TiSiC2 (P63mc)
functional: PBEsol
remark: doubtful
hole mass (harmonic mean over directions): 1.539 m_e

AgAl4 (P-6m2)
functional: PBEsol
lattice constant a: 2.883 Å
lattice constant c: 22.68 Å
density: 4.389 g/cm³
mean distance to the nearest neighbour: 2.807 Å

CuGaBTe4 (I-4)
functional: AM05
formation energy: 0.05 eV/atom

scandium cobalt telluride (Sc6CoTe2) (P-62m)
functional: LDA
volume: 20.2 Å³/atom